With harmonic transition-state theory on r2SCAN+rVV10//rev-vdW-DF2, we obtain for the reaction Ru(Me-amd)2(CO)2* → Ru(Me-amd)2(CO)* + CO* on Ru(0001) precovered with 13.2 Al per nm² (1.59 nm² cell, Me-amd: N,N'-dimethylacetamidinate) (remark: the same calculation in rev-vdW-DF2 missed its lab check on clean surfaces' barriers; the surface itself rearranges; the search may have missed a lower arrangement of the layer; may be too fast, as any rise to the separated fragments isn't counted) a log₁₀ of the forward rate constant kf (s⁻¹) at 200 °C of -3.0, a log₁₀ of the forward rate constant kf (s⁻¹) at 300 °C of -0.9, a log₁₀ of the forward rate constant kf (s⁻¹) at 400 °C of 0.6 and a log10 γ at 300 °C, γ = reaction probability per gas-surface collision of -3.0.
With optB88-vdW on rev-vdW-DF2 geometries, we obtain for an ordered monolayer of the carboxylic acid C13H26O2 (R-COOH → RCOO* + H*, R = dodecyl, H* on a surface anion) on unmodified GaN (10-10) surface (Γ = 2.43 molecules nm⁻², 2/cell) (remark: not checked against measurements) a SAM formation energy per molecule vs the unfunctionalized surface and gas-phase precursor (negative if exothermic) of -4.77 eV.
Calculations on the product complex of the gas-phase reaction Ti(N(CH3)2)4 + Si(NH2)4 → Ti(N(CH3)2)3(NH2) + Si(NH2)3(N(CH3)2) (singlet; second reactant: a molecular model of an amino group; surface modeled: silicon nitride) with ωB97X-D3(BJ) yield a S − S(separated reactants) at 298 K and 1 bar of -167.6 J/(mol K) and a net charge of the first reactant fragment from Hirshfeld population analysis of 0.08 e.
With r2SCAN on HSE06 geometries, we obtain for O on N's site next to Si on Al's site in wurtzite AlN (space group P63mc) (charge -1, spin 1/2, about Cs symmetry, nucleus: Al with 4 N at 1.88 to 1.90 Å, 3.26 Å from the atom with the most spin, mean of 2 alike) a ²⁷Al CQ of 2.15 MHz and a spin-up minus spin-down electron count in the atom's Voronoi cell of 0.011 electrons.
Calculations on the gas-phase oxidative addition RhCp + H2S → RhHCp(SH) with ωB97X-D3(BJ) yield a transition-state entropy at 298 K and 1 bar (relative to the separated reactants, triplet path) of -133.7 J/(mol K) and a zero-point contribution to the transition-state enthalpy (relative to the separated reactants, triplet path) of 1.1 kJ/mol.
Calculations on a free-standing (011) film of 8 cation layers cut from polar orthorhombic (Pca21) Hf0.5Zr0.5O2 (polar axis c, Hf and Zr in alternate planes, at -3% biaxial strain, bare) with r2SCAN+rVV10 (remark: not checked against measurements; it may have no barrier to the lower form; only metastable; the k-mesh can miss a band edge) yield an electron affinity (EA) based on the bulk conduction band edge, on the face with positive polarisation charge of 1.95 eV and an electron affinity χ of the negatively poled surface, referenced to the bulk conduction band minimum of 3.40 eV.
With BEEF-vdW on rev-vdW-DF2 geometries, we obtain for an ordered monolayer of the thiol C12H23F3S (R-SH → RS* + ½ H2, R = 12,12,12-trifluorododecyl) on bare Ta(110) (3.26 molecules per nm², 1 per cell) (remark: not checked against measurements) a SAM formation energy per molecule vs the unfunctionalized surface and gas-phase precursor (negative if exothermic) of -3.59 eV and a bare-surface work function Φ0 of 5.00 eV.
Calculations on the reaction O-InMe2* + N2O → O-InMe(OMe)* + N2 (oxidant's insertion; following O-H* + InMe3 → O-InMe2* + CH4; the grafted In is bonded to one O and one OH of the surface) on hydroxylated bixbyite In2O3(111), with 3.4 bridging OH per nm² (1.78 nm² cell) with r2SCAN+rVV10 (remark: not checked against measurements) yield a forward barrier from the adsorbed state of 2.12 eV, an energy of the transition state with respect to the infinitely separated reactants of 1.70 eV, a reverse barrier from the adsorbed products of 4.44 eV and an overall kinetic barrier (largest E_later − E_earlier over all pairs of states, counting desorption) of 2.12 eV.
Calculations on a Ga atom (bonded to 5 O; 3.66 Å from the defect) at an O vacancy (charge +2; the missing O was bonded to 3 Ga; nearest metals Ga at 1.6 Å, Ga at 2.1 Å, Ga at 2.2 Å, Ga at 3.1 Å and Ga at 3.3 Å) in amorphous Ga2O3 with HSE06 on r2SCAN geometries (remark: such values missed their lab check; a learned potential made the glass; includes a lasting rearrangement of the glass) yield a ⁷¹Ga C_Q of 5.7 MHz.
With ωB97M-V/C-PCM//B3LYP-D4, we obtain for the aqueous cleavage of the Si-O bond of Si(NH2)3-OSiH3 (a cluster model of silicon oxynitride) by H2PO4⁻ (3 further explicit waters, etchant at 1 mol/L, an alternative to the lowest path found, associative path) (remark: this method missed its lab check) a ΔG‡(25 °C, largest rise from reactants or any earlier minimum) of 94.8 kJ/mol.
Calculations on a surface Ta atom (bonded to 5 N, and to N of the adsorbate; 0.5 Å below the adsorbate-free surface's top heavy atom; one of 2 alike) beside intact adsorbed Ta(NMe2)5 on bare cubic TaN(100), distorted (coverage 0.65 per nm²) with RPBE ΔSCF on r2SCAN+rVV10 geometries (remark: its lab check passed, but had no case like this; the thin slab distorts; the surface is metastable, as it has a lower form; partly dissociated, with a bond stretched by over 18%; the slab is probably too thin, so it may be 0.4 eV off; its calibration, in a metal, may not carry over) yield a Ta 4f7/2 core-level binding energy relative to EF (calibrated against one experimental peak) of 23.72 eV.
Calculations on interstitial O near the interface of ZrO2/SiO2 on Si(001) (2.3 Å into the amorphous SiO2 from interface 3, the second interface of SiO2 with ZrO2, bonded to 1 O + 1 Si at charge 0) with TASK (remark: one site in one model; shallow levels aren't counted) yield a defect charge stable across the Si bandgap of 0.00 e.
With HSE06, we obtain for Ca on Al's site next to interstitial H in alpha-Al2O3 (space group R-3c) (charge -1, spin 1/2, about C1 symmetry, nucleus: O with 3 Al at 1.84 to 1.92 Å, 1 H at 2.00 Å and 1 Ca at 2.29 Å, 2.0 Å from the atom with the most spin) (remark: this charge is never the stable one) a p contribution to the site's PAW-sphere spin magnetisation of 0.063 electrons.
Calculations on an O atom (bonded to 4 Zn at 1.91 to 2.03 Å) in amorphous In-Zn oxide (In:Zn = 1:3) (defect-free, quenched sample 5) with r2SCAN (remark: such values missed their lab check; a learned potential made the glass) yield a ¹⁷O quadrupolar coupling constant C_Q of 1.12 MHz and a quadrupolar asymmetry parameter ηQ of 0.32.
Calculations on the reaction Sn-O + HBr → Sn-Br + H-O of one molecule with one Sn-O bond in SnO2 with an amorphous structure (at the top of the reaction barrier for one typical 2.05 Å bond, first shell of the attacked Sn: 6 O, of the leaving O: 3 Sn at 102° and 130° to the bond) with r2SCAN+rVV10 (remark: a learned potential made the glass; other bonds change too) yield an atoms-in-molecules (AIM) charge on the Sn undergoing attack of 2.51 e, a Bader charge of the leaving oxygen of -1.28 e, a Bader charge on the Br atom of the molecule of -0.14 e and a Bader charge of the transferred hydrogen of 0.24 e.
With HSE06 on r2SCAN geometries, we obtain for an O atom (bonded to 4 Ga at 1.90 to 2.15 Å) in a-In-Ga-O (cation ratio In:Ga = 2:1) (undefected host, quenched structure no. 4) (remark: such values missed their lab check; a learned potential made the glass) a ¹⁷O quadrupolar coupling constant C_Q of 1.59 MHz.
With HSE06 on r2SCAN geometries, we obtain for an O atom (bonded to 2 In and 1 Ga at 1.84 to 2.32 Å) in amorphous In-Ga-Zn oxide (In:Ga:Zn = 1:2:1) (defect-free, quenched sample 6) (remark: such values missed their lab check; a learned potential made the glass) a ¹⁷O quadrupolar coupling constant C_Q of 5.37 MHz.
Calculations on the reaction Ni(acac)2* → Ni(CH3C(O)CC(CH3)O)(acac)* + H* on Al/Ni-terminated NiAl(110) precovered with 1.2 acac per nm² (1.64 nm² cell, acac: acetylacetonate) with harmonic transition-state theory on RPBE//rev-vdW-DF2 (remark: the barrier may be far too high, as the path may not begin at the reactant's lowest pose; may be too fast, as any rise to the separated fragments isn't counted; the reactant is unbound in this method, so this means little) yield a log₁₀ of the forward rate constant kf (s⁻¹) at 200 °C of -1.4, a log₁₀ of the forward rate constant kf (s⁻¹) at 300 °C of 1.0 and a log₁₀ of the forward rate constant kf (s⁻¹) at 400 °C of 2.7.
With r2SCAN+rVV10//rev-vdW-DF2, we obtain for SiH3SiH2 on Ni/Si-terminated NiSi(111) with 1.9 dmap nm⁻² preadsorbed (1.54 nm² cell, dmap: 1-dimethylamino-2-propoxide) (remark: the same calculation in rev-vdW-DF2 missed its lab check on clean surfaces; the layer has a lower arrangement that the search missed) a formation energy relative to SiH4(g) and H2(g) of -0.83 eV.
With PBEsol on r2SCAN geometries, we obtain for diffusion of interstitial Rh in NTi2 (space group P42/mnm, #136) (remark: not checked against measurements) an activation energy for migration in the [001] direction of 0.37 eV, a barrier to long-range 3D migration of 2.39 eV and a highest saddle-point energy along the Rh diffusion path relative to bulk Rh of 4.03 eV.
Calculations on Hf/N-terminated HfN(100) with adsorbed C2H4 with r2SCAN+rVV10//rev-vdW-DF2 (remark: the same calculation in rev-vdW-DF2 missed its lab check on binding energies) yield a harmonic Gibbs free energy of adsorption at 10 Pa and 200 °C of -0.32 eV, a harmonic Gibbs free energy of adsorption at 10 Pa and 300 °C of -0.07 eV and a harmonic Gibbs free energy of adsorption at 10 Pa and 400 °C of 0.17 eV.
With r2SCAN on r2SCAN+rVV10 geometries, we obtain for an S atom (bonded to 2 H, and to Ga of the surface) of intact adsorbed H2S on clean GaAs(110) slab (adsorbate coverage of 0.74 per nm²) a ground-state partial charge on S from Bader analysis of -0.13 e, a Bader atomic charge q(S) in the core-hole final state, hole charge counted of -0.17 e and an adsorbate Bader electron gain in the core-hole state (overstates charge transfer) of 0.50.
Calculations on the reaction O-H* + VCl4 → O-VCl3* + HCl (first ligand exchange) on α-cristobalite SiO2(101) with 4.9 single Si-OH groups per nm² (slab model with a 1.63 nm² lateral cell) with r2SCAN+rVV10 (remark: this method missed its lab check on barriers) yield an Ea (relative to the adsorbed state) of 0.63 eV, a TS energy vs. separated reactants of -0.02 eV, a reverse barrier from the adsorbed products of 0.32 eV and an overall kinetic barrier for reaction and desorption (largest cumulative climb between any state and a later one) of 0.65 eV.
With r2SCAN, we obtain for one excess Fe atom in B2Zr (space group P6/mmm, #191) (on a B site, having kicked out the B atom) a Fe site moment, m(Fe) of 1.56 μB, a relaxation volume of 22.3 Å3 and a nearest Fe–B separation of 1.91 Å.
With HSE06 on r2SCAN geometries, we obtain for an O atom (bonded to 4 Ga at 1.85 to 2.13 Å) (the higher in coupling of 2 such) in a-Ga-Zn-O (cation ratio Ga:Zn = 5:1) (undefected host, quenched structure no. 8) (remark: such values missed their lab check; a learned potential made the glass) a ¹⁷O quadrupolar coupling constant C_Q of 2.35 MHz.
Calculations on a Fe-on-La substitution (FeLa) in hexagonal La2O3 (spin-2 center in the +3 charge state, symmetry close to C1) with r2SCAN on HSE06 geometries (remark: this charge is never the stable one; a lower, rearranged state exists) yield a total iron spin population of 2.33 electrons, a total lanthanum spin population of 0.03 electrons and a total oxygen spin population of 1.64 electrons.
Calculations on a Cr-on-Zn substitution (CrZn) in zinc blende SZn (spin magnetic moments of 3 and 4 μB in charge states +1 and 0, respectively) with DD-r2SCAN (remark: such values missed their lab check) yield a vertical emission energy for radiative electron capture at charge state +1 of 2.37 eV, a vertical optical ionization energy, electron to the conduction band, initial charge state 0 of 3.34 eV, an Eem^vert (h⁺ capture, initial q = 0) of 0.60 eV and an E_abs for hole photoemission to the valence band from q = +1 (vertical) of 1.57 eV.
With PBEsol ΔSCF on HSE06 geometries, we obtain for an added N atom (bonded to 3 Ge at 1.92 Å; 1.2 Å into the Ge from the interface) at a Ge dangling bond (backed by three Ge) with N in place of the Ge (charge 0; 1.2 Å into the Ge from the interface) in a stack of Al2O3/Ge(001) (remark: atoms' shifts narrowly missed their lab check; one small model of the interface; a final state kept from drawing electrons into an empty level) a Ge-VBM-referenced N 1s binding energy Eb with single-line calibration to experiment of 397.42 eV.
With rev-vdW-DF2, we obtain for an ordered monolayer of the carboxylic acid C13H26O2 (R-COOH → RCOO* + ½ H2, R = dodecyl) on bare (0001)-oriented rhenium surface (remark: this kind of calculation missed its lab check) a molecular areal density of lowest energy per molecule (candidates 3.81, 4.36 and 5.08) of 3.81 molecules/nm².
With binary-encounter-Bethe (BEB) theory on G0W0 levels//ωB97X-D3(BJ), we obtain for gaseous cyclohexanone (remark: not checked against measurements) an electron energy at the ionization cross section maximum of 78 eV.
With r2SCAN on HSE06 geometries, we obtain for the Ti-O pair (Ti_Zr–O_i) in monoclinic O2Zr (space group P21/c, #14) (charge -1, spin 1/2, about C1 symmetry, nucleus: O with 2 O at 2.04 to 2.34 Å and 3 Zr at 2.13 to 2.32 Å, part of the defect and with the most spin) (remark: this charge is never the stable one; in a test radical the isotropic part was over 25% off the all-electron value) a Fermi contact hyperfine coupling a_iso of ¹⁷O of -88.5 MHz and a ¹⁷O dipolar hyperfine coupling T (A∥ = a_iso + 2T) of -91.5 MHz.
Calculations on Au_i in amorphous SiO2 (most stable site in each amorphous cell, cell-averaged) with r2SCAN (remark: not checked against measurements; a learned potential made the glass) yield a (0/+1) defect level above the top of the valence band of 3.23 eV and a (−1/0) defect level above the top of the valence band of 3.93 eV.